{"compound": "tetragonal CaBSnN", "space_group": "P4/nmm", "method": "PET-OMAD-S (machine-learned potential)", "formation energy from the elements [eV/atom]": -0.4}
{"compound": "V3PdCu3Mg", "space_group": "P4mm", "system": "-1.2% biaxial strain in the (001) plane", "method": "GGA-PBEsol", "strain along the (001) plane normal [%]": 1.543}
{"compound": "cubic SiSn", "space_group": "F-43m", "method": "GFN1-xTB (tight binding)", "remark": "without LO-TO splitting", "top zone-centre optical mode [cm⁻¹]": 360}
{"compound": "orthorhombic Ba5VSn4O15", "space_group": "Cmmm", "method": "PBE+U", "net magnetic moment μ [μB/atom]": 0.0}